Calculated properties

1. NH$_{2}$* → NH* + H* on Ru(10$\bar{1}$5): optB88-vdW//rev-vdW-DF2 (remark: not checked against measurements) ΔE$_{rxn}$ (species adsorbed separately) 0.01 eV